Computed values

crystal  symmetry  case  functional  remark  substitution energy [eV]
HfNb2P  Cmcm, orthorhombic  titanium-on-hafnium substitution, 1 of 6 replaced  AM05  doubtful: it includes the strain energy of another functional's geometry  0.41
AuBiOS  Cmme, orthorhombic  magnesium-on-bismuth substitution, 1 of 8 replaced  GGA-PBEsol  -  -2.03
zircon (ZrSiO4)  -  carbon-on-oxygen substitution, 1 of 24 replaced  MACE-MPA-0+D3(BJ) (machine-learned potential)  -  7.90
CoAu3Al6  P3m1, trigonal  copper-on-gold substitution (next to 7 Al), 1 of 12 replaced  rev-vdW-DF2  doubtful: it includes the strain energy of another functional's geometry  0.47
NbRhCu4  F-43m, cubic  iridium-on-rhodium substitution, 1 of 4 replaced  vdW-DF2  doubtful: it includes the strain energy of another functional's geometry  -0.09
Hg4Zn2Se3Te3  Pm  As substituting for Se (site 1 of 3), 1 in 6  r²SCAN  -  1.18
ZrPtGe  P63mc, hexagonal  gallium-on-germanium substitution, 1 of 12 replaced  PET-OMat-S (machine-learned potential)  -  0.00
FeSn2  Fmmm  Pb substituting for Fe, 1 in 12  HSE  -  1.88
pilsenite (Bi4Te3)  -  yttrium-on-bismuth substitution (6-fold site), 1 of 16 replaced  r²SCAN+D3(BJ)-ATM  -  -3.30
W3VS7Te  P3m1  Sb substituting for W (site 1 of 3), 1 in 12  PET-OMat-S (machine-learned potential)  doubtful: it includes the strain energy of another functional's geometry  5.19
SrPdSb  I41md, tetragonal  sodium-on-strontium substitution, 1 of 10 replaced  GGA-PBEsol  -  1.93
D022 NbPd3  I4/mmm, tetragonal  gallium-on-niobium substitution, 1 of 9 replaced  PET-MAD-S 1.6 (machine-learned potential)  -  -0.20
Zn4SSeTe2  R3m  Sb substituting for Zn (next to 3 S and 1 Te), 1 in 16  r²SCAN+D3(BJ)  -  2.60
NaIn2GaF6  Fm-3m, cubic  aluminum-on-gallium substitution, 1 of 4 replaced  r²SCAN+rVV10  -  -3.65
CrTi2MoN4  P3m1, trigonal  cobalt-on-chromium substitution, 1 of 4 replaced  HSE  doubtful: it includes the strain energy of another functional's geometry  -1.30
V3B2  P4/mbm, tetragonal  tin-on-vanadium substitution (12-fold site), 1 of 18 replaced  r²SCAN+SOC  -  2.71